Simulation summary

r²SCANh predicts that MgCaO2 (R-3m) (-2.4% biaxial strain parallel to (0001)) has a theoretical band-gap energy of 5.8 eV.